First-principles data

DFT-LDA run on Mg2Zn3CdSe4Te2 [Cm] finished: electron band mass = 0.12 m₀
r2SCAN meta-GGA run on AgAl₃AsPTe₂ [I2₁2₁2₁] finished: electron band mass = 0.39 m₀
rev-vdW-DF2 run on Ge₂SeTe [Pmc2₁] finished: electron band mass = 0.23 m₀
r2SCAN+D3(BJ) run on CdPSe₂S [C2/m] finished: electron band mass = 0.25 m₀
HLE17 run on MgZnAg₄Si₂S₈ [Amm2] finished: electron band mass = 0.29 m₀
rev-vdW-DF2 run on sulphur (S) [C222₁] finished: electron band mass = 0.66 m₀
r2SCAN+D3(BJ)-ATM run on W4MoS6Te4 [Cm], sheet, 2 layers finished: electron band mass = 0.61 m₀
rVV10 run on germanium(II) oxide (GeO) [Pca2₁], 2D sheet, 1 layer finished: electron band mass = 1.00 m₀
r2SCAN+D3(BJ)-ATM run on Cu₂HgGeS₂Se₂ [Fmm2] (remark: doubtful: the gap is so narrow that the bands may be inverted) finished: electron band mass = 0.07 m₀
rev-vdW-DF2 run on Ga₈Te₅S₃ [Pm] finished: electron band mass = 0.13 m₀
r2SCAN meta-GGA run on SrCuInSe3 [P21/m] finished: electron band mass = 0.17 m₀
r2SCAN meta-GGA run on RbMgCrBr₆ [P312] (remark: doubtful) finished: electron band mass = 7.59 m₀
MGGAC run on Ba₃SrSn₂O₈ [Cm] finished: electron band mass = 0.41 m₀
r2SCAN meta-GGA run on MgCu₂SiTe₃S [Pc] finished: electron band mass = 0.43 m₀
DFT (PBEsol) run on MgZn₂SSe₂ [I4̄m2] finished: electron band mass = 0.15 m₀
r2SCAN meta-GGA run on LiBaAlF₆ [P312] finished: electron band mass = 0.61 m₀